hexagonal As1 Mn4 Sb3 [P-6m2]
functional: r2SCAN
remark: doubtful: it includes the strain energy of another functional's geometry
ΔE_mix vs. P63/mmc MnSb and P63/mmc MnAs: 27.21 meV per atom